Calculated properties

Compound  Space group  System  Method  Remark  Result
Sr2UMnO6  Fm-3m  -  PBEsol+U  -  calculated VBM–CBM gap 1.22 eV
Zn2Hg2SSe3  #160  -  PET-OMat-S (machine-learned potential)  -  bulk modulus 49 GPa
Ca6In2O  #225  -  GGA-PBEsol  -  mean atomic volume 26.6 Å³/atom
PdCu2F5  C2/m  -  GGA-PBEsol  -  density 4.805 g/cm³; average nearest-neighbor distance 1.886 Å; a 6.063 Å; unit-cell parameter b 10.18 Å; lattice constant c 4.168 Å; β (conventional cell) 118.0 °
Sr2IrCd2  #12  -  HSE06 hybrid DFT  -  formation energy per atom -0.25 eV/atom
Mn3Si2Te6  #163  under an applied pressure of 1.5 GPa  GGA-PBEsol  not the ground state  calculated VBM–CBM gap 0.00 eV
C4H20Cl6Ir2O6  #2  ε_[100] = +3%, uniaxial  r2SCAN+rVV10+SOC  doubtful  effective mass of electrons 4.23 m_e
NbMoS4  R3m  -  GFN1-xTB (tight binding)  -  density of electronic states g(E) within roughly 0.2 eV on either side of the Fermi level 0.740 states/eV per atom
SrNiYTaO6  #216  -  SCAN+rVV10  -  direction-averaged hole mass m_h (harmonic mean) 0.715 m_e; maximum site-projected spin moment 1.672 μB
CoNb6  I4/mmm  -0.75% uniaxial strain along [001]  WC  -  calculated VBM–CBM gap 0.00 eV
C10H6F6N2O2  #2  -  SevenNet-0+D3(BJ) (machine-learned potential)  -  formation energy per atom -0.74 eV/atom
Sc2S3  Fddd  +2.4% biaxial strain in the (001) plane  HSE06 hybrid DFT  doubtful  effective mass of electrons 0.49 m_e